Simulation summary

Q: What does HISS give for Bi on Zr's site in monoclinic ZrO2 in P21/c (net spin 0 μB at charge +1 and 1 μB at charge 0) (remark: one charge is never the lowest (negative U); the host also self-traps holes; such barriers missed their lab check, and real ones can be far lower)?
A: The hole capture barrier E_b (classical, CCD, initial charge state q = 0) is 0.60 eV and the nonradiative hole capture barrier in the Marcus approximation, charge state 0 before capture is 0.43 eV.

Task: estimate the HISS result for a substitutional N impurity at the O site in hexagonal lanthanum oxide in P-3m1, No. 164 (net spin 1 μB at charge +6 and 0 μB at charge +5, in a metastable form at charge +5) (remark: it has rearranged away from the named sites; one charge is never the lowest (negative U); an unsure charge correction; such barriers missed their lab check, and real ones can be far lower).
Answer: classical thermal barrier for electron capture from the 1D configuration-coordinate model, starting charge state +6 1.90 eV and Marcus barrier for conduction-band electron capture by the +6 charge state 1.52 eV

Q: What does r2SCAN give for a native Si interstitial in Si (silicon) (net spin 1 μB at charge +1 and 0 μB at charge 0, in a metastable form at charge +1) (remark: one charge is never the lowest (negative U); the carrier changes its orbital on the way; one vibration describes it poorly; such barriers missed their lab check, and real ones can be far lower)?
A: The hole capture barrier E_b (classical, CCD, initial charge state q = 0) is 0.05 eV.

Q: What does DD-r2SCAN give for a substitutional Sn impurity at the Ga site paired with Zn on the Ga site in monoclinic InGaZnO4 (IGZO) in P2/m, No. 10 (with its cations ordered, net spin 1 μB at charge +1 and 0 μB at charge 0) (remark: such barriers missed their lab check, and real ones can be far lower)?
A: The classical thermal barrier for electron capture from the 1D configuration-coordinate model, starting charge state +1 is 0.73 eV.

Task: estimate the DD-r2SCAN result for a substitutional Rh impurity at the Ti site in rutile titanium dioxide in P4_2/mnm, No. 136 (net spin 2 μB at charge +1 and 1 μB at charge 0, in a metastable form at charge +1 and 0) (remark: depends on the cell's size; such barriers missed their lab check, and real ones can be far lower).
Answer: classical thermal barrier for electron capture from the 1D configuration-coordinate model, starting charge state +1 1.24 eV and Marcus barrier for conduction-band electron capture by the +1 charge state 1.32 eV

Q: What does HISS give for a substitutional Au impurity at the Sn site in cassiterite (tin dioxide) (net spin 1 μB at charge 0 and 2 μB at charge -1) (remark: the spin is unsure; from an extrapolated curve; such barriers missed their lab check, and real ones can be far lower)?
A: The hole capture barrier E_b (classical, CCD, initial charge state q = -1) is 0.97 eV.

Task: estimate the HSE06 result for a substitutional Si impurity at the Zn site paired with a vacancy on the O sublattice in ZnO (zinc oxide) (net spin 1 μB at charge +3 and 0 μB at charge +2) (remark: one charge is never the lowest (negative U); the pair isn't bound at some charges; from an extrapolated curve; such barriers missed their lab check, and real ones can be far lower).
Answer: classical thermal barrier for electron capture from the 1D configuration-coordinate model, starting charge state +3 0.07 eV

Q: What does DD-r2SCAN give for a substitutional Zn impurity at the Ga site paired with a vacancy on the N sublattice in GaN (gallium nitride) (net spin 1 μB at charge +1 and 0 μB at charge 0) (remark: one charge is never the lowest (negative U); from an extrapolated curve; such barriers missed their lab check, and real ones can be far lower)?
A: The hole capture barrier E_b (classical, CCD, initial charge state q = 0) is 0.02 eV.

Q: What does DD-r2SCAN give for Mn on Al's site in alpha-Al2O3 in R-3c (net spin 4 μB at charge 0 and 5 μB at charge -1) (remark: from an extrapolated curve; such barriers missed their lab check, and real ones can be far lower)?
A: The hole capture barrier E_b (classical, CCD, initial charge state q = -1) is 1.25 eV.

Task: estimate the DD-r2SCAN result for a substitutional Ge impurity at the Si site paired with a Na interstitial in α-quartz silica (net spin 0 μB at charge +1 and 1 μB at charge 0, in a metastable form at charge 0) (remark: one charge is never the lowest (negative U); the carrier changes its orbital on the way; from an extrapolated curve; such barriers missed their lab check, and real ones can be far lower).
Answer: classical thermal barrier for electron capture from the 1D configuration-coordinate model, starting charge state +1 0.01 eV, Marcus barrier for conduction-band electron capture by the +1 charge state 0.01 eV and nonradiative hole capture barrier in the Marcus approximation, charge state 0 before capture 2.31 eV

Task: estimate the r2SCAN result for a substitutional W impurity at the Hf site paired with a vacancy on the Hf sublattice in monoclinic hafnium oxide (net spin 1 μB at charge +1 and 0 μB at charge 0, in a metastable form at charge 0) (remark: one charge is never the lowest (negative U); the host also self-traps holes; from an extrapolated curve; such barriers missed their lab check, and real ones can be far lower).
Answer: hole capture barrier E_b (classical, CCD, initial charge state q = 0) 0.01 eV and nonradiative hole capture barrier in the Marcus approximation, charge state 0 before capture 0.02 eV

Task: estimate the DD-r2SCAN result for a substitutional Mg impurity at the Si site paired with a vacancy on the Si sublattice in 4H-silicon carbide (on the hexagonal site of Si and the quasi-cubic site of Si, net spin 2 μB at charge -2 and 3 μB at charge -3) (remark: the same atoms are lower as another defect; the spin is unsure; may be a broken-symmetry spin state; the pair isn't bound at some charges; such barriers missed their lab check, and real ones can be far lower).
Answer: classical thermal barrier for electron capture from the 1D configuration-coordinate model, starting charge state -2 0.92 eV and Marcus barrier for conduction-band electron capture by the -2 charge state 0.83 eV

Task: estimate the HISS result for a substitutional Zn impurity at the Hf site in HfZrO4 (HZO) in Pc, No. 7 (net spin 1 μB at charge -1 and 0 μB at charge -2) (remark: one charge is never the lowest (negative U); the host also self-traps holes; from an extrapolated curve; such barriers missed their lab check, and real ones can be far lower).
Answer: hole capture barrier E_b (classical, CCD, initial charge state q = -2) 0.00 eV

Q: What does r2SCAN give for Ga on In's site next to a vacancy of In in bixbyite In2O3 in Ia-3 (on the In site with 6 O neighbours at a mean 2.19 Å and the In site with 6 O neighbours at a mean 2.19 Å, net spin 1 μB at charge 0 and 0 μB at charge -1) (remark: a lower electronic state was found; the host also self-traps holes; from an extrapolated curve; such barriers missed their lab check, and real ones can be far lower)?
A: The hole capture barrier E_b (classical, CCD, initial charge state q = -1) is 0.09 eV.

Task: estimate the HSE06 result for a substitutional Mg impurity at the Si site paired with Si on the N site in β-silicon nitride (on the N site with 3 Si neighbours at a mean 1.73 Å, net spin 1 μB at charge 0 and 0 μB at charge -1, in a metastable form at charge -1) (remark: such barriers missed their lab check, and real ones can be far lower).
Answer: classical thermal barrier for electron capture from the 1D configuration-coordinate model, starting charge state 0 0.38 eV and Marcus barrier for conduction-band electron capture by the 0 charge state 0.31 eV

Q: What does HISS give for Au on Ge's site in rutile GeO2 in P42/mnm (net spin 1 μB at charge 0 and 2 μB at charge -1) (remark: such barriers missed their lab check, and real ones can be far lower)?
A: The classical thermal barrier for electron capture from the 1D configuration-coordinate model, starting charge state 0 is 0.05 eV, the Marcus barrier for conduction-band electron capture by the 0 charge state is 0.07 eV and the nonradiative hole capture barrier in the Marcus approximation, charge state -1 before capture is 0.66 eV.